1. monoclinic CuH2P2O7 in C2/c, no. 15: r2SCAN+rVV10 minimum hydrogen–oxygen bond distance d_min 1.00 Å, minimum phosphorus–oxygen bond distance d_min 1.51 Å, minimum copper–oxygen bond distance d_min 1.92 Å
2. CuRuF7 in Imma: r2SCAN+U minimum ruthenium–fluorine bond distance d_min 1.84 Å, minimum copper–fluorine bond distance d_min 1.85 Å
3. MgNi2Si2 in I4/mmm: r2SCAN meta-GGA minimum nickel–silicon bond distance d_min 2.26 Å, minimum magnesium–silicon bond distance d_min 2.94 Å
4. orthorhombic FrBi2F7 in Cmmm, no. 65: r2SCAN meta-GGA minimum bismuth–fluorine bond distance d_min 2.29 Å, minimum francium–fluorine bond distance d_min 3.20 Å
5. orthorhombic LiU2O6 in Pnn2, no. 34: r2SCAN+U minimum lithium–oxygen bond distance d_min 2.06 Å, minimum uranium–oxygen bond distance d_min 2.07 Å
6. cubic Y6Mg23Bi in Fm-3m, no. 225: r2SCAN meta-GGA Mg–Mg nearest-neighbor distance 2.93 Å, minimum yttrium–bismuth bond distance d_min 3.08 Å
7. monoclinic PrPdSi in P21/c, no. 14: r2SCAN meta-GGA Si–Si nearest-neighbor distance 2.37 Å, minimum palladium–silicon bond distance d_min 2.44 Å, minimum praseodymium–palladium bond distance d_min 3.01 Å
8. tetragonal Hf2NbZn in P4/mmm, no. 123: r2SCAN meta-GGA minimum hafnium–niobium bond distance d_min 2.96 Å, minimum hafnium–zinc bond distance d_min 2.96 Å
9. cubic CaLaPdAu in F-43m, no. 216: r2SCAN meta-GGA minimum calcium–gold bond distance d_min 3.16 Å, minimum calcium–palladium bond distance d_min 3.16 Å, minimum lanthanum–palladium bond distance d_min 3.16 Å
10. monoclinic ordered LiGaSe1.5S0.5 in C2, no. 5: r2SCAN meta-GGA minimum gallium–sulfur bond distance d_min 2.30 Å, minimum gallium–selenium bond distance d_min 2.41 Å, minimum lithium–sulfur bond distance d_min 2.44 Å
11. cubic Hf3Ga in Pm-3m, no. 221: r2SCAN meta-GGA minimum hafnium–gallium bond distance d_min 3.04 Å, Hf–Hf nearest-neighbor distance 3.04 Å
12. trigonal CsNaSeCl6 in P312, no. 149: r2SCAN+rVV10 minimum selenium–chlorine bond distance d_min 2.42 Å, minimum sodium–chlorine bond distance d_min 2.75 Å, minimum cesium–chlorine bond distance d_min 3.42 Å
13. hexagonal Cs2K3NiAs2 in P63/mmc, no. 194: r2SCAN+rVV10 minimum nickel–arsenic bond distance d_min 2.27 Å, minimum potassium–nickel bond distance d_min 3.32 Å, minimum potassium–arsenic bond distance d_min 3.35 Å, minimum cesium–arsenic bond distance d_min 3.73 Å
14. Mg2Sn in Pnma: r2SCAN meta-GGA minimum magnesium–tin bond distance d_min 2.81 Å
15. monoclinic GdMnTeO6 in C2/c, no. 15: r2SCAN+U minimum tellurium–oxygen bond distance d_min 1.89 Å, minimum manganese–oxygen bond distance d_min 1.94 Å, minimum gadolinium–oxygen bond distance d_min 2.30 Å
16. monoclinic BaPt2In3 in C2/m, no. 12: r2SCAN meta-GGA minimum platinum–indium bond distance d_min 2.67 Å, minimum barium–platinum bond distance d_min 3.37 Å, minimum barium–indium bond distance d_min 3.46 Å
17. hexagonal ScNi2Cu3 in P6/mmm, no. 191: r2SCAN meta-GGA Cu–Cu nearest-neighbor distance 2.38 Å, minimum nickel–copper bond distance d_min 2.43 Å, minimum scandium–nickel bond distance d_min 2.75 Å
18. rhombohedral K3La3ZrSe8 in R-3m, no. 166: r2SCAN+rVV10 minimum zirconium–selenium bond distance d_min 2.74 Å, minimum lanthanum–selenium bond distance d_min 2.99 Å, minimum potassium–selenium bond distance d_min 3.29 Å
19. monoclinic SrLa2RhO6 in P21/c, no. 14: r2SCAN meta-GGA minimum rhodium–oxygen bond distance d_min 1.98 Å, minimum lanthanum–oxygen bond distance d_min 2.39 Å, minimum strontium–oxygen bond distance d_min 2.39 Å
20. monoclinic C14H10AgN5O3S2 in P2/c, no. 13: r2SCAN+rVV10 minimum carbon–hydrogen bond distance d_min 1.08 Å, minimum oxygen–nitrogen bond distance d_min 1.25 Å, minimum carbon–nitrogen bond distance d_min 1.32 Å, C–C nearest-neighbor distance 1.36 Å, minimum carbon–sulfur bond distance d_min 1.73 Å, minimum silver–nitrogen bond distance d_min 2.18 Å
21. V2MoZn in P4/mmm: r2SCAN meta-GGA minimum vanadium–molybdenum bond distance d_min 2.61 Å, minimum vanadium–zinc bond distance d_min 2.67 Å
22. rhombohedral Na3LuCl6 in R-3, no. 148: r2SCAN+rVV10 minimum lutetium–chlorine bond distance d_min 2.58 Å, minimum sodium–chlorine bond distance d_min 2.72 Å
23. Zr6WTe2 in P-62m: r2SCAN meta-GGA minimum zirconium–tungsten bond distance d_min 2.71 Å, minimum zirconium–tellurium bond distance d_min 3.01 Å
24. tetragonal RbMgBi in P4/nmm, no. 129: r2SCAN+rVV10 minimum magnesium–bismuth bond distance d_min 2.99 Å, minimum rubidium–bismuth bond distance d_min 3.75 Å